Calculated properties

## Cu3SbS4 (space group No. 31), Br incorporated on the S sublattice (site 2 of 3), substitution level 1/16
HSE results
density of electronic states g(E) within roughly 0.4 eV on either side of the Fermi level: 0.279 states/eV per atom